crystal; space group; system; theory; remark; volume [Å³ per atom]
zinc-blende BeSe; F-43m; +1.2% biaxial strain in the (111) plane; AM05; -; 17.3
HfTeSe; C2/m; +0.75% biaxial strain in the (100) plane; rVV10; -; 29.1
Cu3Si2; R-3m; -; GGA-PBEsol; -; 12.1
KTlPb2Cl6; R3; -; DFT-LDA; doubtful: it relaxed to a cell whose proportions differ from the given one's by over 8%; 29.9